[r²SCAN+rVV10] OH-terminated α-cristobalite SiO₂(101) bearing 4.9 single Si–OH groups per square nanometer, O atom (in H5HfO3Si; bonded to H and Hf; accepting an H bond from O; one of 2 alike) of the adsorbed product of the step Hf-O-H* + SiH3(NiPr2) → Hf-O-SiH3* + HNiPr2 (earlier: HfCl4 binds at O-H and loses Cl as HCl, then H2O replaces the grafted group's Cl with OH, releasing HCl (three times)), adsorbate coverage of 0.61 per nm² (remark: the product may have lower forms): interatomic distance between bonded O and H atoms = 0.96 Å, interatomic distance between bonded O and Hf atoms = 1.98 Å, H···A hydrogen-bond length (accepted from O) = 1.79 Å, Δz above the uppermost heavy atom of the adsorbate-free surface = 1.4 Å